Calculated properties

- In3BP4 (space group No. 38): LDA (remark: doubtful: it includes the strain energy of another functional's geometry) ΔH_f 0.00 eV atom⁻¹
- Cu4Zn2Sn2Se7S (space group No. 1): PET-MAD-S 1.6+D3(BJ) (machine-learned potential) ΔH_f -0.47 eV atom⁻¹
- VTaCN (space group P-6m2): HSE06 (remark: doubtful: it includes the strain energy of another functional's geometry) ΔH_f -0.73 eV atom⁻¹
- Cs2NaTa3O9 (space group No. 164): r²SCAN+D3(BJ)-ATM ΔH_f -2.72 eV atom⁻¹
- BaAl2Cd2 (space group No. 139): HSE06 ΔH_f -0.22 eV atom⁻¹
- Nb2Ni3Pt (space group No. 5): PET-OMat-S (machine-learned potential) ΔH_f -0.35 eV atom⁻¹
- TiNbGe4 (space group F222): TM ΔH_f -0.56 eV atom⁻¹
- BaSrBiInS5 (space group No. 36): r2SCAN ΔH_f -1.49 eV atom⁻¹
- MgCdZnO3 (space group P-3m1): r²SCAN+rVV10 ΔH_f -1.93 eV atom⁻¹
- K2OsO2Cl4 (space group No. 139): HSE06 ΔH_f -1.33 eV atom⁻¹
- KNa2Au3P2 (space group No. 166): SCAN ΔH_f -0.57 eV atom⁻¹
- AuSH (space group No. 2): rev-vdW-DF2 ΔH_f -0.06 eV atom⁻¹
- CsRbK2OI2 (space group No. 107): rSCAN ΔH_f -1.56 eV atom⁻¹
- Hf4N (space group No. 65): r²SCAN+rVV10 ΔH_f -0.84 eV atom⁻¹
- Ag2InGaO4 (space group No. 164): HSE06 ΔH_f -1.13 eV atom⁻¹
- Rb2TeO2F4 (space group I4/m): LDA ΔH_f -2.32 eV atom⁻¹
- TaPd2Cu (space group I4/mmm): r2SCAN ΔH_f -0.32 eV atom⁻¹
- In3Al2N2Sb3 (space group No. 160): PBEsol ΔH_f 0.13 eV atom⁻¹
- Pd2Al3Sn (space group No. 224): LDA (remark: doubtful: it includes the strain energy of another functional's geometry) ΔH_f -0.52 eV atom⁻¹
- Ba2CdWO6 (space group No. 87): PBEsol ΔH_f -2.49 eV atom⁻¹
- TiCoGe2Si2 (space group No. 160): AM05 ΔH_f -0.37 eV atom⁻¹
- BaRh3B2 (space group No. 191): PBEsol ΔH_f -0.47 eV atom⁻¹
- TlIn3P2Bi2 (space group No. 5): PBEsol ΔH_f 0.03 eV atom⁻¹
- Ge3Bi2Se2Te4 (space group No. 160): optPBE-vdW ΔH_f -0.15 eV atom⁻¹